DFT results

Compound & Space group & Functional & Remark & Result & observed \\
\hline
Ni21Pd7B & R-3 & DFT-r2SCAN & - & site magnetic moment (max.) 0.90 μB; magnetization 0.59 T; magnitude of the spin polarization at the Fermi level 72 %; energy of the lowest non-ferromagnetic order relative to the ferromagnetic state 27 meV per magnetic atom & - \\
BiNi2GaO6 & R3 & DFT-HSE06 & - & site magnetic moment (max.) 1.72 μB; magnetization 0.00 T; energy of the lowest non-ferromagnetic order relative to the ferromagnetic state -2 meV per magnetic atom & - \\
Li3As4O12 & P-1 & r²SCAN+rVV10 & the magnetic order is undecided & site magnetic moment (max.) 0.40 μB; magnetization 0.06 T; energy of the lowest non-ferromagnetic order relative to the ferromagnetic state 0.0 meV per magnetic atom & - \\
Pb3HgRu4O14 & R-3m & DFT-r2SCAN & - & site magnetic moment (max.) 1.10 μB; magnetization 0.00 T; magnitude of the spin polarization at the Fermi level 0.00 %; energy of the lowest non-ferromagnetic order relative to the ferromagnetic state -62 meV per magnetic atom & - \\
Fe3Ga2 & R-3m & DFT-r2SCAN & - & site magnetic moment (max.) 2.70 μB; magnetization 1.38 T; magnitude of the spin polarization at the Fermi level 58 %; energy of the lowest non-ferromagnetic order relative to the ferromagnetic state 70.2 meV per magnetic atom & - \\
Sr2MnSn2O8 & C2/m & r²SCAN+U & - & site magnetic moment (max.) 2.68 μB; magnetization 0.00 T; energy of the lowest non-ferromagnetic order relative to the ferromagnetic state -5 meV per magnetic atom & - \\
La3Ga2CrO9 & P2_12_12_1 & DFT-r2SCAN & - & site magnetic moment (max.) 2.35 μB; magnetization 0.00 T; energy of the lowest non-ferromagnetic order relative to the ferromagnetic state -27 meV per magnetic atom & - \\
Zr12Sn2RuO28(AsO4) & I-42m & DFT-r2SCAN & - & site magnetic moment (max.) 3.00 μB; magnetization 0.00 T; energy of the lowest non-ferromagnetic order relative to the ferromagnetic state -2.6 meV per magnetic atom & - \\
Ti11Si5 & Amm2 & DFT-r2SCAN & - & site magnetic moment (max.) 0.45 μB; magnetization 0.00 T; magnitude of the spin polarization at the Fermi level 0.00 %; energy of the lowest non-ferromagnetic order relative to the ferromagnetic state -8 meV per magnetic atom & - \\
Fe5Pt4 & I4/mmm & DFT-r2SCAN & - & site magnetic moment (max.) 3.20 μB; magnetization 1.59 T; magnitude of the spin polarization at the Fermi level 55 %; energy of the lowest non-ferromagnetic order relative to the ferromagnetic state 96 meV per magnetic atom & - \\
paramontroseite VO2 & - & r²SCAN+U & - & site magnetic moment (max.) 0.80 μB; magnetization 0.36 T; energy of the lowest non-ferromagnetic order relative to the ferromagnetic state 8 meV per magnetic atom & - \\
YPaSb2 & P4/nmm & DFT-r2SCAN & the magnetic order is undecided & site magnetic moment (max.) 1.09 μB; magnetization 0.00 T; magnitude of the spin polarization at the Fermi level 0.00 %; energy of the lowest non-ferromagnetic order relative to the ferromagnetic state -4 meV per magnetic atom & - \\
Mn5Sc2O8 & Cmmm & DFT-HSE06 & the magnetic order is undecided & site magnetic moment (max.) 4.31 μB; magnetization 0.34 T; energy of the lowest non-ferromagnetic order relative to the ferromagnetic state -64 meV per magnetic atom & - \\
KSr3N8 & P4/mmm & r²SCAN+rVV10 & - & site magnetic moment (max.) 0.25 μB; magnetization 0.04 T; magnitude of the spin polarization at the Fermi level 1 % & - \\
Cu2PdAuO4 & Pnnm & DFT-r2SCAN & the magnetic order is undecided & site magnetic moment (max.) 0.50 μB; magnetization 0.00 T; magnitude of the spin polarization at the Fermi level 0.00 %; energy of the lowest non-ferromagnetic order relative to the ferromagnetic state -3 meV per magnetic atom & - \\
BaAg23ZnNi7F48 & P-1 & r²SCAN+U & the magnetic order is undecided & site magnetic moment (max.) 1.69 μB; magnetization 0.07 T; energy of the lowest non-ferromagnetic order relative to the ferromagnetic state -46 meV per magnetic atom & - \\
CaFeO2 & R-3m & DFT-r2SCAN & - & site magnetic moment (max.) 3.51 μB; magnetization 0.00 T; energy of the lowest non-ferromagnetic order relative to the ferromagnetic state -1 meV per magnetic atom & - \\
YCo & Pm-3m & DFT-r2SCAN & - & site magnetic moment (max.) 1.44 μB; magnetization 0.00 T; magnitude of the spin polarization at the Fermi level 0.00 %; energy of the lowest non-ferromagnetic order relative to the ferromagnetic state -19 meV per magnetic atom & YCo (amorphous): saturation moment per atom 0.3 μB (film, 4.2 K) \\
LuMn26Co27 & Pm-3m & DFT-r2SCAN & - & site magnetic moment (max.) 3.14 μB; magnetization 2.09 T; magnitude of the spin polarization at the Fermi level 73 %; energy of the lowest non-ferromagnetic order relative to the ferromagnetic state 28 meV per magnetic atom & - \\
Y5Ni2IF & I4/mcm & DFT-r2SCAN & the magnetic order is undecided & site magnetic moment (max.) 0.08 μB; magnetization 0.04 T; magnitude of the spin polarization at the Fermi level 17 % & - \\
TaS2 & P6_3/mmc & DFT-r2SCAN & the magnetic order is undecided & site magnetic moment (max.) 0.33 μB; magnetization 0.14 T; magnitude of the spin polarization at the Fermi level 55 %; energy of the lowest non-ferromagnetic order relative to the ferromagnetic state 1 meV per magnetic atom & - \\
Co2SnAs & P2_1/c & r²SCAN+rVV10 & the magnetic order is undecided & site magnetic moment (max.) 0.42 μB; magnetization 0.00 T; magnitude of the spin polarization at the Fermi level 0.00 %; energy of the lowest non-ferromagnetic order relative to the ferromagnetic state -2 meV per magnetic atom & - \\
tau1-Fe3Al3Si2 & - & DFT-r2SCAN & - & site magnetic moment (max.) 1.38 μB; magnetization 0.00 T; magnitude of the spin polarization at the Fermi level 0.00 % & - \\
LiCrF6 & P-1 & r²SCAN+U+rVV10 & the magnetic order is undecided & site magnetic moment (max.) 0.88 μB; magnetization 0.11 T; energy of the lowest non-ferromagnetic order relative to the ferromagnetic state 1 meV per magnetic atom & - \\